Calculated properties

SnNiCu2 (Amm2)
functional: DFT-PBEsol
density of electronic states g(E) within roughly 0.2 eV on either side of the Fermi level: 0.435 states/eV per atom

ZnNiN2Cl2 (Amm2)
functional: DFT (LDA)
density of electronic states g(E) within roughly 0.2 eV on either side of the Fermi level: 0.422 states/eV per atom